Computed values

Ga₂Se₅ (space group C2/m) / r²SCAN+D4 / average volume per atom: 25.1 Å^3/atom